Simulation summary

formula, case, method, remark, result
"clean Si(001)-2×1, strained by +3.0% in its plane", "neutral Bi atom on Si's site, 2.51 nm² cell", rev-vdW-DF2//r2SCAN+rVV10, "r2SCAN+rVV10 missed its lab check; a bare dimer is flat rather than buckled in some state; on this stretched face a flat dimer may be lower; the reference has a trapped carrier, so it depends on that one's depth", "E(layer 2) − E(layer 9) -0.65 eV; ΔE_seg (L9 → L3, trough site between dimer rows), <0 favourable -0.49 eV; segregation energy from layer 9 to layer 4 (between dimer rows), negative if favorable -0.43 eV; E_seg, 9th → 6th layer (negative if favorable) -0.12 eV"
"clean Si(001)-2×1, with its top layer of Ge", "neutral Al atom on Si's site, 2.36 nm² cell", HSE06-D3(BJ)//r2SCAN+rVV10, r2SCAN+rVV10 missed its lab check; its electronic state is in doubt; may include the trapping of the dopant's carrier, "E(layer 2) − E(layer 9) -0.76 eV; ΔE_seg (L9 → L3, trough site between dimer rows), <0 favourable -0.30 eV; E_seg, 9th → 3rd layer, under a dimer row (negative if favorable) -0.72 eV; segregation energy from layer 9 to layer 4 (between dimer rows), negative if favorable -0.23 eV; E_seg(9→4), site below a dimer row, negative = favourable -0.31 eV; E_seg, 9th → 6th layer (negative if favorable) -0.06 eV"
"clean Si(001)-2×1, with its top layer of Sb", "neutral Pb atom on Si's site, 2.36 nm² cell", r2SCAN+rVV10, this method missed its lab check, "E(layer 2) − E(layer 9) -0.49 eV; ΔE_seg (L9 → L3, trough site between dimer rows), <0 favourable -0.37 eV; segregation energy from layer 9 to layer 4 (between dimer rows), negative if favorable -0.27 eV; E_seg(9→4), site below a dimer row, negative = favourable 0.15 eV; E_seg, 9th → 6th layer (negative if favorable) -0.02 eV"